1. hexagonal GaAl$_2$As$_3$(10$\bar{1}$0) surface in P6$_3$mc, #186, slab thickness = 6.9 Å: GW (G0W0@r²SCAN) computed E$_g$ (direct) 2.601 eV